{"compound": "NaN3", "space_group": "C2/m", "method": "DFT-HSE06", "volume [Å³ per atom]": 14.9}
{"compound": "Mo2RhCu", "space_group": "Pmmm", "method": "rSCAN", "density of states within about 0.2 eV of the Fermi level [states/eV per atom]": 0.635, "mean Fermi velocity [10⁵ m/s]": 4.763}
{"compound": "C3 Ge1 Si4", "space_group": "Pmm2, no. 25", "system": "(001)-plane biaxial strain: -1%", "method": "rev-vdW-DF2", "remark": "doubtful", "energy relative to the unstrained cell [meV/atom]": 2.431}
{"compound": "Cu1 Hf1 Rh2", "space_group": "Fm-3m, no. 225", "method": "DFT-r2SCAN", "volume [Å³ per atom]": 14.8}
{"compound": "Ta1 Ti1 W1", "space_group": "Imma, no. 74", "method": "DFT-PBEsol", "volume [Å³ per atom]": 16.6}
{"compound": "Ba1 O6 Se2 Sr1", "space_group": "R-3, no. 148", "system": "+1% strain applied along the [1-100] axis", "method": "DFT-r2SCAN", "volume [Å³ per atom]": 18.0}
{"compound": "ordered GaAs0.8P0.2", "space_group": "Imm2, no. 44", "method": "DFT-PBEsol", "remark": "doubtful", "static dielectric constant": 15.2}
{"compound": "Ga2 Sn1 Te4", "space_group": "C2/m, no. 12", "system": "lattice parameters set to Ga2GeTe4 values", "method": "DFT-PBEsol", "lowest optical phonon at the zone centre (negative if imaginary) [cm⁻¹]": 20.81}
{"compound": "Cl1 F5 Fr1 Pt1", "space_group": "Cm, no. 8", "method": "optB88-vdW", "density of states within about 0.4 eV of the Fermi level [states/eV per atom]": 0.923}
{"compound": "CaGe", "space_group": "Cmcm", "method": "PBEsol+D3", "remark": "doubtful", "mean Fermi velocity [10⁵ m/s]": 3.770}
{"compound": "C2 Mn2 Sr1", "space_group": "I4/mmm, no. 139", "method": "DFT-HSE06", "lowest optical phonon at the zone centre (negative if imaginary) [cm⁻¹]": 77.00}
{"compound": "Al1 Ga3 In2 N1 P5", "space_group": "Cm, no. 8", "method": "DFT-r2SCAN", "highest zone-centre vibration of the computed cell [cm⁻¹]": 543.8, "energy of mixing from In5AlNP5 and Ga5AlNP5 in the Cm structure [meV/atom]": -10.84}